Computed values

strontium-doped ZrO₂ in the polar Pca2_1 phase, Sr on 3.12% of cation sites with compensating V_O on 1.56% of O sites, εxx = εyy = -3% referred to the polar phase's (111) plane, this phase's own lowest-energy orientation, one SQS realization, Zr₃₁SrO₆₃ by r2SCAN+rVV10 => average effective coordination number of Sr 6.3, average bond distance of Sr to its bonded neighbors 2.423 Å, average effective coordination number of Zr 6.6, average bond distance of Zr to its bonded neighbors 2.122 Å, average effective coordination number of O 3.3, average bond distance of O to its bonded neighbors 2.123 Å
strontium-doped HfO₂ in the polar Pca2_1 phase, Sr on 3.12% of cation sites with compensating V_O on 1.56% of O sites, εxx = εyy = +3% referred to the polar phase's (111) plane, this phase's own lowest-energy orientation, one SQS realization, Hf₃₁SrO₆₃ by r2SCAN+rVV10 => average effective coordination number of Sr 6.3, average bond distance of Sr to its bonded neighbors 2.458 Å, average effective coordination number of Hf 6.4, average bond distance of Hf to its bonded neighbors 2.136 Å, average effective coordination number of O 3.3, average bond distance of O to its bonded neighbors 2.139 Å